Simulation summary

Within DFT-r2SCAN, a slab model of the (100) surface of BaRhPdSb2 (thickness: approx. 9 Å, indexing: ordered cell, substitution: Ni for outermost Rh) (remark: doubtful) is found to have a D(E) averaged from about 0.2 eV below to about 0.2 eV above EF of 0.549 states/eV per atom. tetragonal V3Ag2 in I4/mmm was studied in DFT-r2SCAN, where its D(E) averaged from about 0.2 eV below to about 0.2 eV above EF equals 0.742 states/eV per atom. The (110) surface of Ti3FeIr2 in P4/mmm (8.2 Å film) was studied in DFT-PBEsol, where its D(E) averaged from about 0.2 eV below to about 0.2 eV above EF equals 0.764 states/eV per atom, its spin polarization near the Fermi level equals -12.80 % and its max. atomic spin moment ms equals 0.815 μ_B. Within DFT-r2SCAN, the (010) orthorhombic Al2B3As3Sb2 surface in Imm2 (7.5 Å thin film) (remark: doubtful: the cells may differ in a second way, such as a distortion that only some of them made, so their differences needn't come from the stated change) is found to have a D(E) averaged from about 0.2 eV below to about 0.2 eV above EF of 0.180 states/eV per atom. the (100) orthorhombic V2Ni3 surface in Cmcm (12.6 Å thin film) was studied in r2SCAN+rVV10, where its D(E) averaged from about 0.2 eV below to about 0.2 eV above EF equals 0.784 states/eV per atom, its spin polarization near the Fermi level equals 7.89 % and its max. atomic spin moment ms equals 1.101 μ_B. Within DFT-PBEsol, a slab model of the (10-10) surface of ScZr2Zn6 (~13 Å thick ({11-20} of the parent hexagonal lattice), outermost Zn replaced by Li) is found to have a D(E) averaged from about 0.2 eV below to about 0.2 eV above EF of 1.046 states/eV per atom. the (010) orthorhombic Sc5BiTe4 surface in Immm (8.8 Å thin film) was studied in DFT-HSE06, where its D(E) averaged from about 0.2 eV below to about 0.2 eV above EF equals 0.445 states/eV per atom. The (111) surface of Ni2As in Fm-3m (12.5 Å film) was studied in BLYP, where its D(E) averaged from about 0.2 eV below to about 0.2 eV above EF equals 0.894 states/eV per atom.